Computed values

Within r²SCAN, an In atom (bonded to 6 O; 3.48 Å from the defect) at interstitial H (charge -1; as H on metal; nearest metals Zn at 1.7 Å, In at 2.0 Å, Ga at 2.7 Å, In at 3.2 Å and In at 3.3 Å) in amorphous oxide with a metal composition of In:Ga:Zn = 2:1:1 (remark: not checked against measurements; a learned potential made the glass; usually not the lowest form at this charge; without the cell's charged background, about 0.2 eV higher per unit of positive charge; with the core hole its sign may differ) is found to have an initial-state In 1s core-level shift (CLS) from the mean In binding energy in the defect-free film of -0.16 eV and an In 1s BE shift (initial state only, same atom, defective minus pristine) of -0.11 eV.
An In atom (bonded to 7 O; to 6 O without the defect; 2.92 Å from the defect) at interstitial H (charge -1; as a hydroxyl; nearest metals Zn at 2.3 Å, In at 2.5 Å, In at 2.6 Å, In at 2.7 Å and In at 2.9 Å) in amorphous InGaZnO4 quenched at 270 K/ps was studied in r²SCAN (remark: not checked against measurements; a learned potential made the glass; metals trap two of the electrons, and in HSE06 such forms are almost never as stable as charge +1; without the cell's charged background, about 0.2 eV higher per unit of positive charge; with the core hole its sign may differ), where its initial-state In 1s core-level shift (CLS) from the mean In binding energy in the defect-free film equals 0.02 eV and its In 1s BE shift (initial state only, same atom, defective minus pristine) equals 0.03 eV.
An In atom (bonded to 6 O; 2.88 Å from the defect) at an O vacancy holding two H (charge 0; as two H on metals; the missing O was bonded to 2 In and 2 Ga; nearest metals Ga at 2.1 Å, In at 2.1 Å, Ga at 2.2 Å, In at 2.5 Å and Ga at 3.3 Å) in amorphous In-Ga oxide (In:Ga = 3:1) was studied in r²SCAN (remark: not checked against measurements; a learned potential made the glass; with the core hole its sign may differ), where its initial-state In 1s core-level shift (CLS) from the mean In binding energy in the defect-free film equals -0.17 eV and its In 1s BE shift (initial state only, same atom, defective minus pristine) equals 0.18 eV.
An In atom (bonded to 5 O; 2.59 Å from the defect) at an O vacancy (charge +2; the missing O was bonded to 4 In; nearest metals In at 2.1 Å, In at 2.4 Å, In at 2.6 Å, In at 2.6 Å and Zn at 3.4 Å) in amorphous In-Ga-Zn oxide (In:Ga:Zn = 10:1:1) was studied in r²SCAN (remark: not checked against measurements; a learned potential made the glass; without the cell's charged background, about 0.2 eV higher per unit of positive charge; with the core hole its sign may differ), where its initial-state In 1s core-level shift (CLS) from the mean In binding energy in the defect-free film equals 0.12 eV and its In 1s BE shift (initial state only, same atom, defective minus pristine) equals 0.09 eV.
Within r²SCAN, an In atom (bonded to 4 O and 1 H; to 5 O without the defect; 1.99 Å from the defect) at an O vacancy holding one H (charge +1; as H on metal; the missing O was bonded to 3 In; nearest metals In at 2.1 Å, In at 2.1 Å, In at 2.1 Å, Ga at 3.5 Å and In at 3.8 Å) in amorphous oxide with a metal composition of In:Ga:Zn = 3:1:1 (remark: not checked against measurements; a learned potential made the glass; without the cell's charged background, about 0.2 eV higher per unit of positive charge; with the core hole its sign may differ) is found to have an initial-state In 1s core-level shift (CLS) from the mean In binding energy in the defect-free film of 0.30 eV and an In 1s BE shift (initial state only, same atom, defective minus pristine) of 0.23 eV.
An In atom (bonded to 5 O; 3.13 Å from the defect) at interstitial H (charge -1; as a hydroxyl; nearest metals In at 2.7 Å, In at 2.7 Å, In at 2.8 Å, In at 3.0 Å and In at 3.1 Å) in glassy In2O3 was studied in r²SCAN (remark: not checked against measurements; a learned potential made the glass; it may ionize in a larger cell; metals trap two of the electrons, and in HSE06 such forms are almost never as stable as charge +1; without the cell's charged background, about 0.2 eV higher per unit of positive charge; with the core hole its sign may differ), where its initial-state In 1s core-level shift (CLS) from the mean In binding energy in the defect-free film equals -0.11 eV and its In 1s BE shift (initial state only, same atom, defective minus pristine) equals 0.13 eV.